Calculated properties

- TaNb₅N₆ in P6̄m2, (0001)-plane biaxial strain: +2.4%: MACE-MPA-0 (machine-learned potential) energy relative to the unstrained cell 22.84 meV/atom, mean in-plane stress, positive in tension 13.85 GPa
- Ga₃AlN₄ in Cm, uniaxial [001] strain of -1.5%: GFN1-xTB (tight binding) energy relative to the unstrained cell 1.304 meV/atom, uniaxial stress, positive in tension -2.165 GPa
- BaSrTi2O6 in P4/mmm, +1% uniaxial strain along [001], other dimensions held: DFT (PBEsol) energy relative to the unstrained cell 1.129 meV/atom, uniaxial stress, positive in tension 3.152 GPa
- Li₄TaCo₃O₈ in R3̄m, uniaxial [0001] strain of -3%: DFT (PBEsol) (remark: doubtful) energy relative to the unstrained cell 5.373 meV/atom
- Ga₇Te₁₀ in R32, (0001) plane strained biaxially by +2%, remaining dimensions unchanged: DFT (PBE) energy relative to the unstrained cell 2.192 meV/atom, mean in-plane stress, positive in tension 0.635 GPa
- RbKH4N2 in Pm, -0.75% uniaxial strain along [100]: PET-OMAD-S (machine-learned potential) energy relative to the unstrained cell 0.053 meV/atom, uniaxial stress, positive in tension -0.166 GPa
- Si₅Ge₂Sn₃ in R3m, (0001)-plane biaxial strain: -3%: GFN1-xTB (tight binding) energy relative to the unstrained cell 13.33 meV/atom, mean in-plane stress, positive in tension -2.193 GPa
- CsK₂ScV₂O₈ in P3̄m1, -3% strain along the [112̄0] axis, no transverse cell relaxation: DFT (PBE) energy relative to the unstrained cell 6.554 meV/atom, uniaxial stress, positive in tension -4.038 GPa
- LiNbO3 in P21/c, -2.25% uniaxial strain along [100], other dimensions held: PET-OMAD-S (machine-learned potential) energy relative to the unstrained cell 1.613 meV/atom, uniaxial stress, positive in tension -1.879 GPa
- Hf₂TiVO₈ in Cm, (100)-plane biaxial strain: +2%: SevenNet-0 (machine-learned potential) energy relative to the unstrained cell 7.160 meV/atom, mean in-plane stress, positive in tension 4.240 GPa
- InGa₇P₅As₃ in Cm, uniaxial [010] strain of -1%: MACE-MPA-0 (machine-learned potential) energy relative to the unstrained cell 0.744 meV/atom, uniaxial stress, positive in tension -1.056 GPa
- BaSrHfTiO6 in F-43m, +3.6% biaxial strain in the (110) plane, other dimensions held: DFT (PBE) energy relative to the unstrained cell 37.84 meV/atom, mean in-plane stress, positive in tension 11.62 GPa